Simulation summary

Formula  Space group  Case  Functional  Remark  Isotropic ¹⁷⁷Hf hyperfine coupling a [MHz]  Axial ¹⁷⁷Hf hyperfine coupling b (A∥ = a + 2b) [MHz]
hafnium dioxide (HfO₂)  Pca2₁  carbon-for-oxygen substitution paired with an yttrium-for-hafnium substitution, charge 0, spin 1/2, on the O site with 4 Hf at a mean 2.18 Å, about C1 symmetry, nucleus: Hf with 6 O at 2.03 to 2.23 Å and 1 C at 2.21 Å, 2.21 Å from the atom with the most spin  DD-PBE0 on HSE06 geometries  the electron may be partly the host's own; the isotropic part lacks core polarization  -10.4  0.59